First-principles data

| Crystal | System | Theory | Electronic energy of the quartet relative to the doublet [eV] |
|---|---|---|---|
| gaseous RuMeCl3⁺ | doublet, cation of: trichloro(methyl)ruthenium | r2SCAN-D4//ωB97X-D3(BJ) | 0.02 |